First-principles data

Crystal & Space group & Case & measured & Theory & Remark & Result \\
\hline
trigonal ZrSn₂S₆ & P3̄1m, trigonal & two-dimensional crystal, number of layers: 3 & - & rVV10 & - & harmonic average of the effective mass of holes over crystal directions 1.854 m_e \\
hexagonal DyCuAl & P6̄2m, hexagonal & - & saturation moment per atom 2.89 μB (Fe2P type, printed per rare-earth atom) & DFT-HSE06 & - & net spin moment 1.76 μ_B/atom \\
tetragonal Ca₂Zn₃InGa₄ & P4̄m2, tetragonal & neutral H interstitial, 30-atom cell, μ_i = μ_i(pure element) & - & DFT (LDA) & doubtful: it includes the strain energy of another functional's geometry & defect formation enthalpy ΔH_f -0.09 eV \\
orthorhombic Ba₆Au₃As₂P & Immm, orthorhombic & - & - & AM05 & doubtful: it includes the strain energy of another functional's geometry & ΔE_mix vs. Fm3̄m Ba₂AuP and Fm3̄m Ba₂AuAs -0.393 meV per atom \\
Cs2TlCl5 & I4mm & - & - & DFT-PBEsol & without LO-TO splitting & maximum zone-center phonon frequency (no LO-TO splitting) 275 cm-1 \\
tetragonal Sn₂TiO₄ & P4₂/mbc, tetragonal & substitutional Si on the Sn site, substitution level 1/8 & - & DFT-PBEsol & - & lattice parameter c 5.894 Å; ⟨d_NN⟩ (dopant site, 3-fold coordination) 1.757 Å; change in cell volume per atom -3.061 % \\
InB2As3 & Imm2 & - & - & DFT-r2SCAN & - & calculated density 5.650 g/cc; mean nearest-neighbour distance 2.176 Å; average nearest-neighbor distance around In (CN = 4) 2.575 Å \\
Cu2ZnSiSSe3 & Cm & (010) surface, 7.7 Å film & - & DFT-PBEsol & - & surface energy γ 0.56 J/m2 \\
rock salt HfN & - & substitutional Ag on the Hf site, substitution level 1/27 & - & DFT-r2SCAN & doubtful & energy of substitution 4.38 eV \\
CaLa2Ni2 & Cmmm & (100) surface, 4.1 Å film & - & r2SCAN+rVV10 & - & workfunction 2.23 eV \\
trigonal BaRhBiO₆ & P312, trigonal & neutral native Rh interstitial, 27-site supercell & - & vdW-DF2 & - & calculated largest gap near E_F 0.753 eV; calculated ε(lowest unoccupied) − ε(highest occupied) 0.000 eV \\
(112̄0) trigonal NiAuIn₂ surface & P3̄m1, trigonal & 6.2 Å thick layer & - & DFT-r2SCAN & doubtful & electronic DOS in a window of about ±0.2 eV centered on the Fermi energy 0.489 states/eV per atom \\